Computed values

Q: What does HSE06 give for the (110) facet of Gd1 Hg1 [Pm3̄m, No. 221] (10.4 Å thick film)?
A: The density of states N(E) averaged over approximately EF ± 0.2 eV is 0.701 states/eV per atom, the spin polarization near EF is 12.42 % and the highest spin moment of any atom is 7.450 μ_B.

Q: What does rVV10 give for a sheet of Ag1 Sb2 Te4 [R3̄m, No. 166] (2-layer-thick film)?
A: The density of states N(E) averaged over approximately EF ± 0.2 eV is 0.595 states/eV per atom.

Q: What does PBEsol give for the (100) surface of ScNbSi [P4/nmm] (7.7 Å film)?
A: The density of states N(E) averaged over approximately EF ± 0.2 eV is 1.121 states/eV per atom.

Q: What does PBEsol give for the (110) facet of Al1 Au1 Ta2 [P4mm, No. 99] (8.0 Å thick film)?
A: The density of states N(E) averaged over approximately EF ± 0.2 eV is 0.808 states/eV per atom.

Q: What does PBEsol give for the (100) facet of Fe2 Pt3 [Fdd2, No. 43] (9.2 Å thick film)?
A: The density of states N(E) averaged over approximately EF ± 0.2 eV is 0.910 states/eV per atom, the spin polarization near EF is -48.42 % and the highest spin moment of any atom is 3.108 μ_B.

Q: What does LDA give for the (101̄1) facet of barium silicide (BaSi₂) [P6/mmm, No. 191] (14.5 Å thick film)?
A: The density of states N(E) averaged over approximately EF ± 0.2 eV is 0.432 states/eV per atom.

Q: What does HSEsol give for the (100) facet of In1 Ti1 [Pmma, No. 51] (9.7 Å thick film)?
A: The density of states N(E) averaged over approximately EF ± 0.2 eV is 0.732 states/eV per atom.

Task: estimate the r2SCAN result for La1 O3 [Cmcm, No. 63].
Answer: density of states N(E) averaged over approximately EF ± 0.2 eV 0.158 states/eV per atom

Q: What does HISS+SOC give for Au1 Nb2 [P4/nmm, No. 129]?
A: The density of states N(E) averaged over approximately EF ± 0.2 eV is 0.563 states/eV per atom.

Q: What does PBEsol give for the (110) surface of YScIrNi [F-43m] (9.2 Å film)?
A: The density of states N(E) averaged over approximately EF ± 0.2 eV is 0.605 states/eV per atom.

Q: What does HSE12 give for ZrPd5Ag2 [I4/mmm]?
A: The density of states N(E) averaged over approximately EF ± 0.2 eV is 0.287 states/eV per atom.

Task: estimate the PBEsol result for the (100) facet of Hf1 O4 V1 [Pmmm, No. 47] (7.7 Å thick film).
Answer: density of states N(E) averaged over approximately EF ± 0.2 eV 0.354 states/eV per atom, spin polarization near EF 94.44 % and highest spin moment of any atom 1.014 μ_B

Task: estimate the r2SCAN result for Bi1 Nb5 [Cmmm, No. 65].
Answer: density of states N(E) averaged over approximately EF ± 0.2 eV 0.770 states/eV per atom

Q: What does BEEF-vdW give for the (010) facet of Mg5 Rh6 Te1 [Cmmm, No. 65] (19.7 Å thick film)?
A: The density of states N(E) averaged over approximately EF ± 0.2 eV is 0.381 states/eV per atom.

Task: estimate the r2SCAN result for the (110) facet of Co2 Fe3 Ni3 [P4mm, No. 99] (8.6 Å thick film).
Answer: density of states N(E) averaged over approximately EF ± 0.2 eV 0.732 states/eV per atom, spin polarization near EF -59.11 % and highest spin moment of any atom 3.291 μ_B

Q: What does HSE06 give for the (101̄0) facet of Au1 Co1 Sn6 [R3̄, No. 148] (9.1 Å thick film) (remark: doubtful)?
A: The density of states N(E) averaged over approximately EF ± 0.2 eV is 0.339 states/eV per atom.

Q: What does LDA give for As1 C2 P1 Ti4 [P6̄m2, No. 187]?
A: The density of states N(E) averaged over approximately EF ± 0.2 eV is 0.650 states/eV per atom.

Q: What does HSE06 give for the (112̄0) facet of Ba1 Ga2 Mg1 Zn2 [P3̄m1, No. 164] (6.6 Å thick film)?
A: The density of states N(E) averaged over approximately EF ± 0.2 eV is 0.267 states/eV per atom.

Task: estimate the PBEsol result for BaAg2InSe4 [I-42m].
Answer: density of states N(E) averaged over approximately EF ± 0.2 eV 0.310 states/eV per atom, Hill shear modulus 17.59 GPa, polycrystalline Young's modulus (Hill) 46.95 GPa, elastic tensor component C11 95.19 GPa, elastic tensor component C12 63.09 GPa and elastic tensor component C13 26.14 GPa

Task: estimate the r²SCAN+SOC result for the (100) facet of Ge2 Mg1 Sr1 Zn1 [I4̄m2, No. 119] (4.4 Å thick film).
Answer: density of states N(E) averaged over approximately EF ± 0.2 eV 0.335 states/eV per atom

Q: What does vdW-DF-C09 give for the (010) surface of Ni4InSb [Cmcm] (8.7 Å film)?
A: The density of states N(E) averaged over approximately EF ± 0.2 eV is 0.903 states/eV per atom.

Q: What does r2SCAN give for the (100) facet of Al4 Ir1 Ni2 Pt1 [I4mm, No. 107] (8.1 Å thick film)?
A: The density of states N(E) averaged over approximately EF ± 0.2 eV is 0.379 states/eV per atom.

Q: What does vdW-DF3-opt2 give for the (100) facet of Rh1 Ti7 [Immm, No. 71] (7.7 Å thick film)?
A: The density of states N(E) averaged over approximately EF ± 0.2 eV is 1.522 states/eV per atom.

Q: What does HSE06 give for the (110) surface of Mn2ZnGa [Fm-3m] (6.2 Å film)?
A: The density of states N(E) averaged over approximately EF ± 0.2 eV is 0.275 states/eV per atom, the spin polarization near EF is -30.50 % and the highest spin moment of any atom is 4.352 μ_B.